Simulation summary

r2SCAN meta-GGA predicts that C<sub>O</sub>–F<sub>O</sub> in monoclinic ZrO<sub>2</sub> (charge -1, on the O site with 4 Zr at 2.15 to 2.27 Å and the O site with 3 Zr at 2.05 to 2.16 Å, atom: Zr with 5 O at 2.08 to 2.29 Å, 1 C at 2.12 Å and 1 F at 2.35 Å, 2.1 Å from the defect) has a Bader charge of Zr (ground state) of 2.49 e and a change in the Bader charge of Zr (from the perfect crystal) of -0.17 e.